DFT results

wurtzite BeTe by PBEsol -> volume 22.1 Å³ per atom
Ba2LaO3F (space group #129) by DSH -> theoretical smallest direct gap 5.490 eV
Mg3MnSe2Te2 (space group #160) by PET-OMat-S+D3(BJ) (machine-learned potential) (remark: not the ground state) -> lowest optical phonon at the zone centre (negative if imaginary) 23.27 cm⁻¹
CaAuSb (space group #186), +1.2% uniaxial strain along [1-100] by r²SCAN -> lattice constant a 4.686 Å, lattice constant c 8.016 Å, density 7.886 g/cm³, mean distance to the nearest neighbour 2.880 Å, shortest distance from Au to its first shell of neighbours 2.732 Å, longest distance from Au to its first shell of neighbours 3.525 Å
Sc3S4 (space group #12) by r²SCAN -> lattice constant a 12.21 Å, lattice constant b 3.679 Å, lattice constant c 6.403 Å, density 3.097 g/cm³, mean distance to the nearest neighbour 2.560 Å, β of the conventional cell 101.3 °
Ca2MgCrO6 (space group #87) by PBEsol -> mean electron effective mass 1.03 electron masses
KTe (space group #55), -1.6% biaxial strain in the (001) plane by PBEsol (remark: without LO-TO splitting) -> highest zone-center phonon frequency 147 cm⁻¹
WTa3 (space group Cmmm) by PBEsol (remark: without LO-TO splitting) -> highest zone-center phonon frequency 179 cm⁻¹
La6Cu3Ni (space group #38), +1% uniaxial strain along [010] by HSE12s+SOC -> density of states within about 0.2 eV of the Fermi level 0.905 states/eV per atom, energy relative to the unstrained cell 0.398 meV/atom, uniaxial stress, positive in tension 0.482 GPa
CaNi3B (space group #99), on the lattice of CaPt3B by optPBE-vdW (remark: doubtful: a control may not isolate what it is meant to, or may not be quite as described) -> density of states within about 0.2 eV of the Fermi level 0.633 states/eV per atom
Mo2RuNi (space group P4/mmm) by LDA -> density of states within about 0.2 eV of the Fermi level 0.612 states/eV per atom, mean Fermi velocity 5.081 10⁵ m/s
Cu2AlSi2 (space group #164) by HSE06 -> formation energy 0.18 eV per atom